PBEsol+D3 predicts that zinc-blende GaP (F-43m) has a mh* (harmonic average over directions) of 0.204 mₑ. As measured, GaP (F-43m) has a hole mass of 0.6 m_e (single value).
PBEsol predicts that HfZrGe2O8 (C222) (remark: doubtful) has a mh* (harmonic average over directions) of 4.659 mₑ.
LDA gives CuBiSCl2 (Cmcm) (remark: doubtful) a mh* (harmonic average over directions) of 1.005 mₑ.
optB88-vdW predicts that HfSiC2 (P63mc) (-1.6% biaxial strain in the (0001) plane) has a mh* (harmonic average over directions) of 0.286 mₑ.
PBE gives lead zirconate titanate 50/50 (P4mm) a mh* (harmonic average over directions) of 0.579 mₑ.
r2SCAN predicts that BaSrHfZrO6 (P2/m) (at 8 GPa) has a mh* (harmonic average over directions) of 1.241 mₑ.
PBE predicts that Ba2ZrTiO6 (P4/mmm) (+2.4% biaxial strain in the (001) plane) (remark: doubtful) has a mh* (harmonic average over directions) of 1.384 mₑ.
mBJ gives cadmium silicon diarsenide (I-42d) (in the unit cell of ZnSiAs2) a mh* (harmonic average over directions) of 0.262 mₑ.
RPBE+D3 predicts that cubic perovskite caesium calcium fluoride (Pm-3m) (remark: doubtful) has a mh* (harmonic average over directions) of 3.563 mₑ.
mBJ predicts that β-NaFeO2-type magnesium silicon nitride (in the unit cell of MnSiN2) has a mh* (harmonic average over directions) of 1.797 mₑ.
LDA predicts that H4NF (P63mc) (-0.5% biaxial strain in the (0001) plane) (remark: doubtful) has a mh* (harmonic average over directions) of 5.826 mₑ.
LDA predicts that MgGaScO4 (Imma) (remark: doubtful) has a mh* (harmonic average over directions) of 1.087 mₑ.
PBE+D3 predicts that InGaS2 (P-6m2) has a mh* (harmonic average over directions) of 0.350 mₑ, a GH of 21.21 GPa, a Young's modulus E in the Hill approximation of 52.84 GPa, an elastic tensor component C11 of 90.02 GPa and an elastic tensor component C12 of 26.89 GPa.
PBE predicts that Ga2AlPAs2 (Imm2) (ε_biax = +0.5% in the (001) plane) has a mh* (harmonic average over directions) of 0.175 mₑ, an E_strain of 0.355 meV atom⁻¹ and a mean in-plane stress σ∥ (positive = tensile) of 0.567 GPa.
r2SCAN predicts that YScGa2N4 (Cm) (remark: doubtful) has a mh* (harmonic average over directions) of 0.601 mₑ.
rSCAN predicts that Cs3AuSe (P63/mmc) (in the unit cell of Cs3AuS) has a mh* (harmonic average over directions) of 2.094 mₑ.
revPBE predicts that Pb2ZrSnO6 (R3m) has a mh* (harmonic average over directions) of 1.905 mₑ and a ΔE relative to Pmm2 of -19.23 meV atom⁻¹.
PBE predicts that rutile stannic oxide (P42/mnm) has a mh* (harmonic average over directions) of 1.455 mₑ.
r2SCAN+rVV10 gives Sc2Ge2Te5 (P-3m1) (ε_biax = -0.5% in the (11-20) plane) (remark: doubtful) a mh* (harmonic average over directions) of 0.589 mₑ.
r2SCAN gives AlB2N2P (Cm) (remark: doubtful) a mh* (harmonic average over directions) of 0.499 mₑ.
PBEsol gives Sc4N3F3 (C2) (uniaxially strained by +2% along [100]) a mh* (harmonic average over directions) of 2.066 mₑ, an E_strain of 1.279 meV atom⁻¹ and an axial stress under uniaxial loading (tensile positive) of 1.597 GPa.
PBE+D3(BJ) predicts that HgBiO2 (C2/m) (remark: doubtful) has a mh* (harmonic average over directions) of 2.345 mₑ.
r2SCAN gives Sr2HfTiO6 (P4/mmm) (uniaxially strained by +0.5% along [100]) (remark: doubtful) a mh* (harmonic average over directions) of 1.246 mₑ.
PBE predicts that Ti2Si3C5 (R3m) (ε_biax = -1.5% in the (0001) plane) has a mh* (harmonic average over directions) of 0.756 mₑ, an E_strain of 7.141 meV atom⁻¹ and a mean in-plane stress σ∥ (positive = tensile) of -6.692 GPa.